PBEsol ΔSCF on r²SCAN+rVV10 geometries predicts that a surface Co atom (bonded to 2 H and 9 Co; 0.1 Å above the adsorbate-free surface's top heavy atom) beside the adsorbed product of the step H2 → H* + H* (H2 dissociates at a bond to H) on clean (0001) surface of cobalt (θ = 1.19 nm⁻²) (remark: its calibration, in a metal, may not carry over; the product may have lower forms; about the mean of a spin-split line) has a core-level Co 2p3/2 binding energy (from the Fermi level, calibrated to one measured line) of 778.17 eV.